Calculated properties

Calculations on tetragonal Ca₄Ga₈SnGe₃ (I4/mmm, tetragonal) with PBEsol (remark: doubtful: the cell and its end members may not have kept one structure) yield a mixing energy relative to CaGa₂Sn and CaGa₂Ge in the P4/mmm structure of 3.023 meV atom⁻¹.